Simulation summary

bare Mo(110) surface, reaction MoO2Cl2 → MoO2Cl* + Cl* at a full inhibitor layer of (dimethylamino)trimethylsilane (bound by SiMe3(NMe2) → SiC5H14N* + ½ H2; 2.0 per nm²), less one molecule per cell,, surface cell area 1.54 nm², p = 10 Pa
functional: transition-state theory on r²SCAN+rVV10
remark: not checked against measurements; the product can fall back, so it assumes a further step that takes 1 s; with estimated vibrations
log₁₀ of the net reaction rate per surface site (s⁻¹) at 250 °C, side reactions ignored: -1.2
log₁₀ of the net reaction rate per surface site (s⁻¹) at 400 °C, side reactions ignored: -1.0
log₁₀ of the net reaction rate per surface site (s⁻¹) at 550 °C, side reactions ignored: -0.8

bare Ru(0001) surface, reaction CoCp(CO)2 → C7H4CoO2* + H* (by C-H scission; CoCp(CO)2 = dicarbonyl(cyclopentadienyl)cobalt) at a full inhibitor layer of butanethiol (bound by BuSH → C4H9S* + ½ H2; 5.7 per nm²), less one molecule per cell,, surface cell area 1.57 nm², p = 10 Pa
functional: transition-state theory on r²SCAN+rVV10
remark: not checked against measurements; assumes that the H is carried off; with estimated vibrations
log₁₀ of the net reaction rate per surface site (s⁻¹) at 150 °C, side reactions ignored: -2.4
log₁₀ of the net reaction rate per surface site (s⁻¹) at 250 °C, side reactions ignored: -2.3
log₁₀ of the net reaction rate per surface site (s⁻¹) at 350 °C, side reactions ignored: -2.1

bare W(110) surface, reaction HfCp2Cl2 → C10H9Cl2Hf* + H* (by C-H scission; HfCp2Cl2 = dichlorobis(cyclopentadienyl)hafnium) at a full inhibitor layer of acetic acid (bound by AcOH → C2H3O2* + ½ H2; 7.4 per nm²), less one molecule per cell,, surface cell area 1.48 nm², p = 10 Pa
functional: transition-state theory on r²SCAN+rVV10
remark: not checked against measurements; from a constrained structure, not a true saddle; the final products' energy is unknown; with estimated vibrations
log₁₀ of the net reaction rate per surface site (s⁻¹) at 150 °C, side reactions ignored: -45.8
log₁₀ of the net reaction rate per surface site (s⁻¹) at 250 °C, side reactions ignored: -37.4
log₁₀ of the net reaction rate per surface site (s⁻¹) at 350 °C, side reactions ignored: -31.7

amorphous HfO₂ with 6.7 OH/nm², reaction O-H* + Hf(MeCp)2Me2 → O-Hf(MeCp)Me2* + MeCpH (Hf(MeCp)2Me2 = dimethylbis(methylcyclopentadienyl)hafnium) at a full inhibitor layer of aniline (bound by aniline + OH* → C6H6N* + H2O; 4.2 per nm²), less one molecule per cell,, surface cell area 1.19 nm², p = 10 Pa
functional: transition-state theory on ωB97M-V//r²SCAN+rVV10
remark: not checked against measurements; a surface atom is drawn up, over an unknown barrier; an unconfirmed saddle; one patch of a glass that a learned potential made; with estimated vibrations
log₁₀ of the net reaction rate per surface site (s⁻¹) at 150 °C, side reactions ignored: -28.9
log₁₀ of the net reaction rate per surface site (s⁻¹) at 250 °C, side reactions ignored: -23.9
log₁₀ of the net reaction rate per surface site (s⁻¹) at 350 °C, side reactions ignored: -20.5

methylated amorphous SiO₂ with 2.8 Si-CH₃/nm² and 1.4 OH/nm² (model of SiOCH), reaction OH* + Hthd → thd* + H2O (Hthd = 2,2,6,6-tetramethyl-3,5-heptanedione (enol)), surface cell area 1.45 nm², p = 10 Pa
functional: transition-state theory on r²SCAN+rVV10
remark: this method missed its lab check on sticking probabilities; a higher saddle may lie on the way; one patch of a glass that a learned potential made; the slab may have a lower form
log₁₀ of the net reaction rate per surface site (s⁻¹) at 150 °C, side reactions ignored: -13.7
log₁₀ of the net reaction rate per surface site (s⁻¹) at 250 °C, side reactions ignored: -11.6
log₁₀ of the net reaction rate per surface site (s⁻¹) at 350 °C, side reactions ignored: -10.3
log₁₀ of the net reaction rate per surface site (s⁻¹) at 450 °C, side reactions ignored: -9.2

amorphous Si₃N₄ with 4.3×10¹⁴ cm⁻² NH₂ and 4.3×10¹⁴ cm⁻² NH, reaction N-H* + TiCl4 → N-TiCl3* + HCl at a full inhibitor layer of acetic acid (bound by AcOH + NH2* → C2H3O2* + NH3; 4.3 per nm²), less one molecule per cell,, surface cell area 1.16 nm², p = 10 Pa
functional: transition-state theory on optB88-vdW//r²SCAN+rVV10
remark: not checked against measurements; its edge-sharing tetrahedra may be unusually reactive; one patch of a glass that a learned potential made; the slab has a lower form; with estimated vibrations
log₁₀ of the net reaction rate per surface site (s⁻¹) at 150 °C, side reactions ignored: -2.0
log₁₀ of the net reaction rate per surface site (s⁻¹) at 250 °C, side reactions ignored: 0.8
log₁₀ of the net reaction rate per surface site (s⁻¹) at 350 °C, side reactions ignored: 1.2

bare Cu(111), reaction AlMe2(OiPr) → C5H12AlO* + H* (by C-H scission; AlMe2(OiPr) = isopropoxodimethylaluminium) at a full inhibitor layer of acetylacetone (enol) (bound by Hacac → C5H7O2* + ½ H2; 2.7 per nm²), 1.48 nm² cell, gas at 10 Pa
functional: transition-state theory on r²SCAN+rVV10
remark: not checked against measurements; the inhibitors move aside, over an unknown barrier; with estimated vibrations
log₁₀ of the net reaction rate per surface site (s⁻¹) at 150 °C, side reactions ignored: -11.5
log₁₀ of the net reaction rate per surface site (s⁻¹) at 250 °C, side reactions ignored: -8.1
log₁₀ of the net reaction rate per surface site (s⁻¹) at 350 °C, side reactions ignored: -7.0

amorphous Al2O3 with 7.2 OH per nm², reaction BuCCH → C6H9* + H* (by C-H scission; BuCCH = 1-hexyne), 1.11 nm² cell, gas at 10 Pa
functional: transition-state theory on rev-vdW-DF2//r²SCAN+rVV10
remark: this method missed its lab check on sticking probabilities; a lower path may exist; includes a surface proton's move; one patch of a glass that a learned potential made; the product can fall back, so it assumes a further step that takes 1 s; the slab has a lower form; with estimated vibrations
log₁₀ of the net reaction rate per surface site (s⁻¹) at 150 °C, side reactions ignored: -14.8
log₁₀ of the net reaction rate per surface site (s⁻¹) at 250 °C, side reactions ignored: -14.9
log₁₀ of the net reaction rate per surface site (s⁻¹) at 350 °C, side reactions ignored: -14.9
log₁₀ of the net reaction rate per surface site (s⁻¹) at 450 °C, side reactions ignored: -15.0